Computed values

Q: What does DFT-r2SCAN give for a neutral Zn vacancy in Zn3N2 (Ia-3) (Zn-rich)?
A: The formation energy is 2.27 eV.

Task: estimate the DFT-r2SCAN result for a neutral Mn vacancy (V_Mn) in cubic La₂₁Mn₈C₁₂Bi₇ (Fm-3m) (Mn-rich regime).
Answer: formation energy 2.16 eV

Q: What does DFT-r2SCAN give for a neutral B vacancy (V_B) in orthorhombic La₃B₂N₄ (Immm) (B-rich regime)?
A: The formation energy is 3.12 eV.

Task: estimate the r2SCAN+rVV10 result for a neutral Sr vacancy (V_Sr) in monoclinic CuBiSrSe₃ (P2₁/m) (Sr-rich regime).
Answer: formation energy 4.30 eV

Q: What does DFT-r2SCAN give for a neutral In vacancy in orthorhombic LaInO3 (Pnma) (In-rich)?
A: The formation energy is 8.44 eV.

Task: estimate the DFT-r2SCAN result for a neutral Ti vacancy in B2 TiCo (Pm-3m) (Ti-rich) (remark: ends as Co on Ti's site beside a vacancy of Co).
Answer: formation energy 2.85 eV

Q: What does r2SCAN+rVV10 give for a neutral Al vacancy in InAl3Sb4 (P-43m) (Al-rich)?
A: The formation energy is 2.96 eV.

Q: What does DFT-r2SCAN give for a neutral B vacancy (V_B) in MoB-type tungsten monoboride (B-rich regime)?
A: The formation energy is 0.33 eV.

Task: estimate the DFT-r2SCAN result for a neutral Ru vacancy (V_Ru) in orthorhombic RuTaSi (Ima2) (under Ru-rich growth conditions, 4a site at x = 0, y = 0, z = 0.33).
Answer: formation energy 1.83 eV

Task: estimate the DFT-r2SCAN result for a neutral Sn vacancy (V_Sn) in η-Sn₄Au (Ccce) (Sn-rich regime).
Answer: formation energy 0.27 eV

Q: What does r2SCAN+rVV10 give for a neutral As vacancy (V_As) in cubic GeAs₄Se₈ (F-43m) (As-rich regime)?
A: The formation energy is 1.60 eV.

Task: estimate the DFT-r2SCAN result for a neutral Cu vacancy (V_Cu) in stannite-type FeCu₂GeSe₄ (Cu-rich regime).
Answer: formation energy 0.36 eV

Q: What does DFT-r2SCAN give for a neutral Ir vacancy (V_Ir) in cubic Ir₇Co (Fm-3m) (lattice site 24d, (x, y, z) = (0, 0.25, 0.25), μ_Ir at the Ir-rich limit)?
A: The formation energy is 2.11 eV.

Task: estimate the DFT-r2SCAN result for a neutral Cu vacancy (V_Cu) in 3R beta-copper(I) thiocyanate (Cu-rich regime).
Answer: formation energy 0.50 eV

Q: What does DFT-r2SCAN give for a neutral O vacancy (V_O) in orthorhombic GaGd₃O₆ (Cmc2₁) (under O-rich growth conditions, 4a site at x = 0, y = 0.46, z = 0.71)?
A: The formation energy is 5.01 eV.

Task: estimate the DFT-r2SCAN result for a neutral O vacancy (V_O) in PbFCl-type lanthanum oxychloride (O-rich regime).
Answer: formation energy 6.75 eV

Task: estimate the DFT-r2SCAN result for a neutral Ti vacancy (V_Ti) in orthorhombic Cu₂Ti (Cmcm) (Ti-rich regime).
Answer: formation energy 1.88 eV

Q: What does DFT-r2SCAN give for a neutral Cd vacancy in AgCd2GaS4 (Pmn21) (Cd-rich)?
A: The formation energy is 3.92 eV.

Q: What does DFT-r2SCAN give for a neutral O vacancy (V_O) in cubic In₂Ca₃Si₃O₁₂ (Ia-3d) (O-rich regime)?
A: The formation energy is 5.75 eV.

Q: What does DFT-r2SCAN give for a neutral N vacancy (V_N) in cubic Zn₃Ti₃N (Fd-3m) (N-rich regime)?
A: The formation energy is 4.77 eV.

Task: estimate the DFT-r2SCAN result for a neutral Na vacancy in NaMgAs (P4/nmm) (Na-rich).
Answer: formation energy 2.01 eV

Q: What does DFT-r2SCAN give for a neutral Si vacancy in Co2AlSi2 (P-3m1) (Si-rich) (remark: ends as Co on Si's site beside a vacancy of Co)?
A: The formation energy is 2.41 eV.

Task: estimate the DFT-r2SCAN result for a neutral C vacancy (V_C) in orthorhombic Nb₄BC₂ (Cmcm) (C-rich regime).
Answer: formation energy 1.94 eV

Q: What does DFT-r2SCAN give for a neutral P vacancy (V_P) in orthorhombic Ca₂PO₃N (Pnma) (P-rich regime)?
A: The formation energy is 8.33 eV.

Task: estimate the DFT-r2SCAN result for a neutral Ti vacancy in BaTiV2O8 (P-3m1) (Ti-rich).
Answer: formation energy 13.83 eV

Task: estimate the DFT-r2SCAN result for a neutral Sr vacancy (V_Sr) in monoclinic CuSrP₂O₇ (P2₁/c) (Sr-rich regime).
Answer: formation energy 11.23 eV

Task: estimate the DFT-r2SCAN result for a neutral Ga vacancy (V_Ga) in orthorhombic Al₅GaCo₆ (Cmmm) (Ga-rich regime) (remark: ends as Co on Ga's site beside a vacancy of Co).
Answer: formation energy 2.25 eV

Task: estimate the DFT-r2SCAN result for a neutral Ru vacancy in Tb2RuB6 (Pbam) (Ru-rich).
Answer: formation energy 3.44 eV

Q: What does r2SCAN+U give for a neutral Mg vacancy (Vac_Mg) in orthorhombic VMgO₃ (Cmcm) (Mg-rich regime)?
A: The formation energy is 5.50 eV.

Task: estimate the DFT-r2SCAN result for a neutral B vacancy in Y4Fe3B6 (C2/m) (site 4h at 0 0.17 0.5, B-rich).
Answer: formation energy 2.88 eV

Task: estimate the DFT-r2SCAN result for a neutral Ho vacancy in Ho2ReC2 (Pnma) (site 4c at 0.03 0.25 0.22, Ho-rich).
Answer: formation energy 4.61 eV

Q: What does r2SCAN+rVV10 give for a neutral Te vacancy in In2Te5(I) (Cc) (site 4a at 0.49 0.27 0.74, Te-rich)?
A: The formation energy is 0.97 eV.